DFT results

Crystal	Symmetry	Case	Theory	Remark	Result
Cu	Fm-3m	free-standing 3.1 nm thick (111) film, 15 atomic layers, with 9 F atoms/nm² adsorbed in an ordered layer on the top face, 300 K, current along [1-21]	RPBE on rescaled r2SCAN geometries	not checked against measurements	ballistic electrical conductance per unit transverse length 39.4 G₀/nm; specific ballistic conductance Gb/A 0.960 ×10¹⁵ S/m²; ratio of ballistic conductance per cross-sectional area to that of the bulk 0.895; conductivity ratio σ/σ_bulk assuming equal, constant relaxation times 0.778; ballistic conductance ratio G/G_clean (same crystallographic direction) 0.931
amorphous indium-zinc oxide (2:1 In:Zn)	-	In atom (bonded to 6 O at 2.11 to 2.28 Å), defect-free, quenched sample 2	r2SCAN with semicore states	such values missed their lab check, which had only other elements; a learned potential made the glass	¹¹⁵In quadrupolar coupling constant C_Q 73 MHz
splitting of chemisorbed SiClF2 into adsorbed SiF2 and a chlorine adatom on Si-terminated NbSi2(10-12)	-	-	RPBE//rev-vdW-DF2	not checked against measurements	energy change of the surface reaction, each species adsorbed on its own -0.31 eV
Al1 Ir1	Pm-3m, No. 221	Cl bound to the Ir vacancy, Cl next to 8 Al and 1 Ir, including the vacancy's formation, Cl taken from Cl2 gas, removed Ir referred to the pure element	r2SCAN+rVV10 on rescaled r2SCAN geometries	not checked against measurements; the real crystal is probably full of vacancies, unlike this ideal one	solution energy without ZPE correction 4.40 eV; solution energy including r2SCAN zero-point energy 4.42 eV
the reaction NH3* + O* → NH2* + OH* on Ni-terminated δ-Ni2Si(100) (axes b < a < c)	-	-	RPBE//rev-vdW-DF2	not checked against measurements	energy change of the surface reaction, each species adsorbed on its own 0.19 eV
clean Ru(0001)	-	C atom (bonded to 3 H and N; one of 8 alike) of intact adsorbed Zr(NMe2)4, coverage 0.99 per nm²	r2SCAN+rVV10	-	length of the shortest carbon–hydrogen bond 1.09 Å; longest C–H bond length 1.11 Å; C–N bond length 1.46 Å; height above the topmost non-hydrogen atom of the adsorbate-free surface 2.8 Å
amorphous In-Ga-Zn oxide (In:Ga:Zn = 3:2:1)	-	In atom (neighbours O at 2.05, 2.06, 2.07 and 2.08 Å; nearest metal Ga at 3.31 Å; 4.29 Å from the defect) at an O vacancy (charge +1; the missing O was bonded to 3 In; nearest metals In at 2.1 Å, In at 2.4 Å, In at 3.2 Å, In at 3.3 Å and Ga at 3.5 Å)	LAK on r2SCAN geometries	a learned potential made the glass; it may ionize in a larger cell; this form is never the stable one in HSE06	site-projected s spin magnetisation (PAW sphere) 0.010 electrons; np↑ − np↓ within the atomic PAW sphere 0.002 electrons; l = 2 spin population in the atom's PAW augmentation sphere 0.000 electrons
clean Co(0001)	-	O atom (bonded to C, and to Co of the surface; one of 3 alike) of intact adsorbed Mo(CO)6, coverage 1.19 per nm²	PBEsol ΔSCF on r2SCAN+rVV10 geometries	not checked against measurements; at best metastable, as a reacted form is lower	O 1s XPS chemical shift (work function of the adsorbate-free surface added) from O bound to C in gas-phase molybdenum hexacarbonyl -3.77 eV
reaction AlH(CH3)2(g) + SiH4(g) → AlH(SiH3)(CH3)(g) + CH4(g)	-	-	ωB97X-D3(BJ)	-	reaction entropy ΔSr (298 K, 1 bar) 8.9 J/(mol K); zero-point energy correction to the reaction enthalpy 6.7 kJ mol⁻¹
free pair of neutral aluminum and bismuth atoms	-	lowest electronic state found, classical scattering by the repulsive part of the potential, by centre-of-mass energy	scalar-relativistic LDA	not checked against measurements	diffusion cross-section Q⁽¹⁾ at E = 100 eV 4.17 Å²; diffusion cross-section Q⁽¹⁾ at E = 300 eV 2.57 Å²; diffusion cross-section Q⁽¹⁾ at E = 1000 eV 1.35 Å²; diffusion cross-section Q⁽¹⁾ at E = 3000 eV 0.674 Å²
gaseous Sb(OMe)	-	name: methoxoantimony	ωB97M-V//ωB97X-D3(BJ)	-	ΔE_relax (cation, neutral geometry → cation geometry) -0.20 eV; E(anion//anion) − E(anion//neutral) -0.08 eV
Co2 Si2 Zr1	I4/mmm, No. 139	(100) top surface, current along [010], single crystal with fully diffuse surfaces	r2SCAN + a Boltzmann size-effect model	not checked against measurements; its bulk resistivity comes from a calculation that missed its lab check	line resistivity at 295 K (5 nm CD, aspect ratio 1) 52.5 μΩ-cm; line resistivity at 295 K (10 nm CD, aspect ratio 1) 35.4 μΩ-cm; line resistivity at 295 K (20 nm CD, aspect ratio 1) 26.1 μΩ-cm
model Ru native oxide: disordered RuO2 overlayer on Ru(0001), 3.8 OH per nm²	-	(dimethylamino)trimethylsilane adsorbed, 1.57 nm² cell	transition-state theory on optB88-vdW//r2SCAN+rVV10	not checked against measurements; includes a change of the surface's moments; includes a rearrangement of the surface; its electronic state is in doubt; one patch of a glass that a learned potential made	Arrhenius parameter Ea of molecular desorption at 250 °C 1.35 eV; decadic logarithm of the molecular desorption rate constant in s⁻¹ at 150 °C 3.7; decadic logarithm of the molecular desorption rate constant in s⁻¹ at 250 °C 6.8; decadic logarithm of the molecular desorption rate constant in s⁻¹ at 350 °C 8.8; decadic logarithm of the molecular desorption rate constant in s⁻¹ at 450 °C 10.3
amorphous SiO2 on amorphous InGaZnO4	-	Zn atom (bonded to 5 O at 1.96 to 2.18 Å; 3.8 Å into the amorphous InGaZnO4 from the interface) in a stack	HSE06 ΔSCF	atoms' shifts narrowly missed their lab check; one small model of the interface	Zn 2p core-level shift with respect to the mean binding energy in the a-InGaZnO4 interior -0.23 eV
methylated a-SiO2 (SiOCH model) with 2.8 Si-CH3 and 1.4 OH per nm²	-	reaction imidazole → N2C3H3* + H* (by N-H scission, opening one of the surface's Si-O bonds), 1.45 nm² cell	ωB97M-V//r2SCAN+rVV10	r2SCAN+rVV10 missed its lab check on barriers; a lower path may exist; one patch of a glass that a learned potential made; the slab may have a lower form	activation barrier relative to the adsorbed state 2.62 eV; transition-state energy relative to the separated reactants 1.56 eV
amorphous InGaZnO4 of low density (5.24 g/cm³)	-	O atom (bonded to 1 In, 1 Ga and 1 Zn; 2.82 Å from the defect) at an O vacancy (charge +2; the missing O was bonded to 1 In, 1 Ga and 1 Zn; nearest metals In at 2.5 Å, Zn at 2.7 Å, Ga at 2.8 Å, Zn at 3.0 Å and In at 3.1 Å)	HSE06 on r2SCAN geometries	such values missed their lab check; a learned potential made the glass	C_Q(¹⁷O) 5.65 MHz
the gas-phase dissociative electron attachment e⁻ + SnCl2(NEt2) → SnCl2 + NEt2⁻	-	-	PBE0-D3(BJ)//ωB97X-D3(BJ)	not checked against measurements	thermochemical threshold at 0 K 0.48 eV
amorphous oxide with a metal composition of In:Ga:Zn = 2:2:1	-	H atom (of a hydroxyl; nearest O at 0.988 and 1.71 Å; its O has In at 2.17 Å (which has 6 O), In at 2.24 Å (6 O), In at 2.28 Å (6 O)) at interstitial H (charge +1; as a hydroxyl; nearest metals In at 2.3 Å, Ga at 2.6 Å, In at 2.6 Å, In at 2.7 Å and Ga at 2.9 Å)	LAK on r2SCAN geometries	such values missed their lab check, which had only other elements; a learned potential made the glass	²H quadrupole coupling C_Q (eQV_zz/h) 0.221 MHz; electric field gradient asymmetry parameter 0.05
zinc-blende CdS	F-43m	interstitial W, in the growth that favours it most, with chemical potentials relative to the elements of 0 eV for W	r2SCAN with HSE06 band edges	a lower state may be missing; an unsure finite-size correction; not checked against measurements	defect formation energy at the valence band maximum (q = +5) 0.67 eV; defect formation energy at the valence band maximum (q = +4) 0.18 eV; defect formation energy at the valence band maximum (q = +3) 1.14 eV
gas-phase bond cleavage of (CF3)2C=CH2 giving (CF3)2CCH + H	-	parent molecule: hexafluoroisobutene	ωB97M-V//ωB97X-D3(BJ)	not checked against measurements	bond strength (BDE, 0 K) 4.88 eV
Zn adatom on free-standing graphene with a divacancy	-	-	r2SCAN+rVV10	not checked against measurements; a trap on the path costs more to leave	permeation barrier across the sheet, referenced to the landing site 0.24 eV
gas-phase electron-impact dissociative ionization Y(OH)3 + e⁻ → OH⁺ + Y(OH)2 + 2e⁻	-	-	r2SCAN-D4//ωB97X-D3(BJ)	not checked against measurements	thermochemical threshold at 0 K 18.14 eV
sapphire (Al2O3)	-	V_Al, net spin 2 μB at charge -1 and 1 μB at charge -2, in a metastable form at charge -1	r2SCAN + one-dimensional multiphonon theory with HSE06 coupling	less sure for a partly filled level; from an extrapolated curve; near or past the s-wave limit, so it only shows fast capture; such values missed their lab check badly, and real capture can be far faster	hole capture cross-section σp at 300 K via direct multiphonon emission, defect charge q = -2 before capture 1.4e-14 cm²
Sr-doped polar orthorhombic HfO2 (Pca2₁) with Sr on 3.12% of cation sites and charge-compensating vacancies on 1.56% of O sites	-	(111) film at -3% biaxial strain, one quasi-random Hf31SrO63 cell, uniform polarization reversal with the polar and spacer layers swapping roles	LDA	not checked against measurements	activation barrier for ferroelectric switching 50.2 meV per formula unit; E_reversed − E_initial (dopants fixed in place) 42.5 meV per formula unit; ferroelectric polarization Ps along c, half of the total reversal 2P_s 54.8 μC/cm2
the reaction Ti(CH3CH(CH3)O)2(NH3)* → Ti(CH3CH(CH3)O)2* + NH3* on N/Ti-terminated TiN(100)	-	-	optB88-vdW//rev-vdW-DF2	the same calculation in rev-vdW-DF2 missed its lab check	reaction barrier measured from the adsorbed reactant 0.47 eV
electron-impact ion-pair formation from gas-phase GaH(PH3) giving Ga(PH3)⁺ and H⁻	-	-	PBE0-D3(BJ)//ωB97X-D3(BJ)	not checked against measurements	thermochemical threshold at 0 K 7.50 eV
removal of one fluorine atom from an isolated CH3CF2CH3 molecule to leave CH3CFCH3	-	parent molecule: 2,2-difluoropropane	CCSD(T)//ωB97X-D3(BJ)	not checked against measurements	bond strength (BDE, 0 K) 5.22 eV
an isolated pair of neutral P and In atoms	-	lowest electronic state found, relative to the separate atoms	scalar-relativistic r2SCAN	not checked against measurements	E_int at R = 0.25 Å 7877.5 eV; E_int at R = 0.3 Å 5248.4 eV; E_int at R = 0.35 Å 3641.4 eV; E_int at R = 0.4 Å 2557.1 eV; E_int at R = 0.45 Å 1841.0 eV; E_int at R = 0.5 Å 1360.3 eV
gas-phase reaction Ta(NtBu)(OiPr)3 → Ta(NtBu)(OiPr)2 + OiPr	-	-	a collision-limit estimate on PBE0-D3(BJ)	not checked against measurements	log₁₀ of the upper-bound high-pressure-limit rate coefficient in s⁻¹ at 200 °C -30.0; log₁₀ of the upper-bound high-pressure-limit rate coefficient in s⁻¹ at 300 °C -21.0; log₁₀ of the upper-bound high-pressure-limit rate coefficient in s⁻¹ at 400 °C -14.6
amorphous oxide with a metal composition of In:Ga:Zn = 1:3:2	-	Ga atom (bonded to 4 O; 3.74 Å from the defect) (the lower in coupling of 2 such) at an O vacancy (charge 0; the missing O was bonded to 3 Ga; nearest metals Ga at 1.4 Å, Ga at 1.7 Å, Ga at 2.1 Å, Ga at 3.5 Å and Ga at 3.5 Å)	HSE06 on r2SCAN geometries	such values missed their lab check; a learned potential made the glass; the sign means little, as η is near 1	⁷¹Ga C_Q -22.1 MHz
initially clean RuAl(110) after adsorption of 8.0 F atoms per nm²	-	1.00 nm² cell	r2SCAN+rVV10	a rebuilt layer, which a real surface needn't reach; r2SCAN+rVV10's magnetism here may be an artefact	Q_Bader (mean) of added F bound to 2 Al -0.95 e; mean F-Al bond length for added F bonded to 2 Al 1.855 Å
Σ9 (111)/(-1-15)[1-10] asymmetric tilt grain boundary in fluorite NiSi2	-	-	r2SCAN	not checked against measurements; a lower structure may exist	interfacial work of separation 2.19 J m⁻²